Computed values

v2-sregTM predicts that intermetallic FeIr5 [Cmmm] (under uniaxial strain of +2.4% in the [100] direction) has an electronic density of states near the Fermi level (within about 0.4 eV) of 1.012 states/eV per atom and a max. atomic spin moment m_s of 2.836 Bohr magnetons.